First-principles data

gas-phase dissociation tBuNHNH2⁺ → CH3C(CH2)(CH3)NHNH2 + H⁺, parent molecule: tert-butylhydrazine | ωB97M-V//ωB97X-D3(BJ) (remark: not checked against measurements) | dissociation energy (T = 0 K): 10.57 eV
the reaction CH* + O* → OH* + C* on Ru(10-11) | RPBE//rev-vdW-DF2 | barrier height from the separately adsorbed reactants: 1.91 eV